Simulation summary

With r²SCAN molecular dynamics, we obtain for the recoil ejection of H from the surface of (100)-oriented Si (2×1 reconstruction, starting termination of one H per dimer atom, subsequent HF uptake of 3.4 nm⁻²) (kick along the outward normal to the H atom, which has 1 H-Si bond to the surface and lies 1.92 Å below the highest atom, 1.18 nm² cell at 0 K, one trajectory after a recoil of 3.707 eV) a restoring force on H at 2.14 fs of 2.95 eV/Å, a restoring force on H at 4.95 fs of 2.43 eV/Å, a restoring force on H at 9.2 fs of 0.79 eV/Å, a restoring force on H at 15.29 fs of 0.31 eV/Å and a restoring force on H at 23.26 fs of 0.12 eV/Å.